Cl-modified Ru(0001) (11.9 Cl nm⁻² added to the bare surface), recoil ejection of Cl from the surface, single trajectory, topmost Cl bonded to 1 surface Ru atom and given 2.976 eV of kinetic energy along the outward normal, 0.76 nm² supercell, T = 0 K | r2SCAN molecular dynamics | ΔE_pot at 14.65 fs 0.62 eV | ΔE_pot at 28.03 fs 1.22 eV | ΔE_pot at 47.21 fs 1.79 eV | ΔE_pot at 71.15 fs 2.16 eV | ΔE_pot at 97.94 fs 2.35 eV
H-capped Si(111) (one H per first-layer Si) functionalized with 5.2 Br per nm² by displacement of H, recoil ejection of SiBr from the surface, 1.15 nm² cell, 0 K, one simulation of a 16.42 eV kick along the outward normal to the whole SiBr unit, which is anchored by 3 Si-Si bonds and whose Si sits 2.23 Å below the top atom | r2SCAN molecular dynamics | ΔE_pot at 82.49 fs 8.99 eV | ΔE_pot at 95.69 fs 9.83 eV
clean Pt(111), one impact of a neutral 6.8 eV Xe atom, angle to normal: 45°, impact parameters: 0.89 Å and 1.11 Å (two top-layer Pt atoms), slab temperature: 0 K, depth origin: topmost host atom, positive downward | r2SCAN molecular dynamics (remark: one trajectory, not a mean) | ΔE_pot at 118.7 fs 3.35 eV | ΔE_pot at 141.7 fs 1.64 eV | ΔE_pot at 200.7 fs 1.83 eV | ΔE_pot at 229.4 fs 2.11 eV | ΔE_pot at 258.1 fs 1.85 eV | ΔE_pot at 315.9 fs 1.47 eV
bare W(100), one impact of a neutral 25 eV He atom, incident along the normal, on a line that passes 1.18 Å from W at the top and 1.37 Å from W 1.5 Å below the top, slab at 0 K, depths below the host's highest atom, negative above it | r2SCAN molecular dynamics (remark: one trajectory, not a mean) | ΔE_pot at 12.3 fs 6.19 eV | ΔE_pot at 14.5 fs 9.11 eV | ΔE_pot at 24.7 fs 8.21 eV | ΔE_pot at 31.7 fs 20.10 eV | ΔE_pot at 33.1 fs 11.81 eV | ΔE_pot at 45.1 fs 2.61 eV
monoclinic-phase HfO2(-111) without adsorbates, one impact of a neutral 50 eV Ar atom, incident along the normal, aimed at a point 0.1 Å from the highest Hf atom, on a line that passes 1.69 Å from O at the top and 0.10 Å from Hf 0.9 Å below the top, slab at 0 K, depths below the host's highest atom, negative above it | r2SCAN molecular dynamics (remark: the pseudopotentials make the closest collision's repulsion too high; one trajectory, not a mean) | ΔE_pot at 0.8 fs -0.02 eV | ΔE_pot at 5 fs -0.03 eV | ΔE_pot at 9.2 fs 0.06 eV | ΔE_pot at 13.4 fs 0.98 eV | ΔE_pot at 17.7 fs 8.55 eV | ΔE_pot at 22.8 fs 41.36 eV
rearranged form of amorphous Si3N4 with F and NH, one impact of a neutral 50 eV Ar atom, incident along the normal, on a line that passes 1.77 Å from H 0.7 Å above the top and 1.30 Å from N at the top, slab at 0 K, depths below the host's highest atom, negative above it | r2SCAN molecular dynamics (remark: the total energy wasn't well conserved; one trajectory, not a mean; a learned potential made the glass) | ΔE_pot at 230.9 fs 19.50 eV | ΔE_pot at 312 fs 15.60 eV
amorphous SiO2 with 1.4 free OH groups per nm², one impact of a neutral 25 eV Ar atom, incident along the normal, aimed at a point 0.1 Å from the middle of the widest gap between the top atoms, on a line that passes 0.78 Å from O 3.4 Å below the top and 1.48 Å from Si 3.7 Å below the top, slab at 0 K, depths below the host's highest atom, negative above it | r2SCAN molecular dynamics (remark: the total energy wasn't well conserved; one trajectory, not a mean; a learned potential made the glass) | ΔE_pot at 1.2 fs -0.03 eV | ΔE_pot at 7.1 fs 0.02 eV | ΔE_pot at 13 fs 0.36 eV | ΔE_pot at 19.1 fs 2.15 eV | ΔE_pot at 25.6 fs 7.47 eV | ΔE_pot at 27.1 fs 8.15 eV
H-modified Mo(110) (3.6 H nm⁻² added to the bare surface), recoil ejection of Mo from the surface, kick along the outward normal to the Mo atom, which has 10 Mo-Mo and 1 Mo-H bonds to the surface and lies 1.07 Å below the highest atom, 0.84 nm² cell at 0 K, one trajectory after a recoil of 8.206 eV | r2SCAN molecular dynamics | ΔE_pot at 13.99 fs 0.95 eV | ΔE_pot at 27.19 fs 2.17 eV | ΔE_pot at 42.59 fs 3.34 eV | ΔE_pot at 60.19 fs 4.50 eV | ΔE_pot at 79.99 fs 5.57 eV | ΔE_pot at 104.19 fs 6.45 eV
graphite cut parallel to the (0001) plane, one impact of a neutral 5 eV Ar atom, angle to normal: 45°, impact parameters: 1.42 Å and 0.43 Å (two top-layer C atoms), slab temperature: 0 K, depth origin: topmost host atom, positive downward | r2SCAN molecular dynamics (remark: the total energy wasn't well conserved; one trajectory, not a mean) | ΔE_pot at 1.3 fs -0.03 eV | ΔE_pot at 15.6 fs 0.13 eV | ΔE_pot at 28.6 fs 0.81 eV | ΔE_pot at 44.2 fs 1.74 eV | ΔE_pot at 62.4 fs 1.80 eV | ΔE_pot at 80.6 fs 1.52 eV
initially bare Cu(111), then modified (added F: 1.5 per nm²), recoil ejection of Cu from the surface, kick along the outward normal to the Cu atom, which has 9 Cu-Cu and 1 Cu-F bonds to the surface and lies 1.40 Å below the highest atom, 0.66 nm² cell at 0 K, one trajectory after a recoil of 5.706 eV | r2SCAN molecular dynamics (remark: may be off, as the trajectory didn't conserve energy well) | ΔE_pot at 13.99 fs 0.54 eV | ΔE_pot at 25.69 fs 0.88 eV | ΔE_pot at 40.74 fs 1.58 eV | ΔE_pot at 57.29 fs 2.69 eV | ΔE_pot at 76.2 fs 3.48 eV | ΔE_pot at 95.81 fs 4.02 eV
bare Ge(100), with buckled dimers (p(2×2)), recoil ejection of Ge from the surface, kick 25° from the outward normal at a random open azimuth to the Ge atom, which has 3 Ge-Ge bonds to the surface and is outermost, 1.28 nm² cell at 0 K, one trajectory after a recoil of 6.147 eV | r2SCAN molecular dynamics | ΔE_pot at 14.36 fs 0.81 eV | ΔE_pot at 32.57 fs 2.54 eV | ΔE_pot at 52.31 fs 3.71 eV | ΔE_pot at 81.89 fs 4.41 eV | ΔE_pot at 118.94 fs 4.86 eV | ΔE_pot at 172.85 fs 5.26 eV
bare 4H-SiC(11-20), recoil ejection of C from the surface, one trajectory with 10.97 eV imparted along the outward normal to the topmost atom, C, held to the surface by 3 C-Si bonds, 1.07 nm² surface cell at 0 K | r2SCAN molecular dynamics | ΔE_pot at 55.41 fs 9.27 eV
GaP(110) surface without adsorbates, recoil ejection of P from the surface, P sitting 0.01 Å below the top atom, 3-fold coordinated to substrate Ga, one run after a 8.15 eV kick straight out along the normal, lateral cell area 1.25 nm², 0 K | r2SCAN molecular dynamics | ΔE_pot at 7.69 fs 0.87 eV | ΔE_pot at 16.18 fs 2.70 eV | ΔE_pot at 24.52 fs 4.16 eV | ΔE_pot at 36.72 fs 5.21 eV | ΔE_pot at 51.26 fs 5.77 eV | ΔE_pot at 70.74 fs 6.03 eV
adsorbate-free Si0.5Ge0.5(100) with p(2×2) dimer buckling, one impact of a neutral 25 eV Ar atom, incidence along the surface normal, impact parameter 0.68 Å with respect to Ge at 4.4 Å depth and 1.25 Å with respect to Si at 5.8 Å depth, surface temperature 0 K, depth counted downward from the top host atom | r2SCAN molecular dynamics (remark: one trajectory, not a mean) | ΔE_pot at 38.1 fs 5.80 eV | ΔE_pot at 45.3 fs 10.41 eV | ΔE_pot at 54.7 fs 17.54 eV | ΔE_pot at 94 fs 10.39 eV | ΔE_pot at 215.2 fs 13.66 eV | ΔE_pot at 359.2 fs 10.99 eV
monolayer of MoS2, one impact of a neutral 75 eV Ar atom, incident along the normal, aimed at a point 0.1 Å from the middle of the widest gap between the top atoms, on a line that passes 1.73 Å from S at the top and 1.87 Å from S at the top, slab at 0 K, depths below the host's highest atom, negative above it | r2SCAN molecular dynamics (remark: one trajectory, not a mean) | ΔE_pot at 22.6 fs 20.19 eV | ΔE_pot at 31.3 fs 25.11 eV | ΔE_pot at 40.5 fs 23.19 eV | ΔE_pot at 53.7 fs 14.46 eV | ΔE_pot at 62.1 fs 17.95 eV | ΔE_pot at 102.3 fs 14.17 eV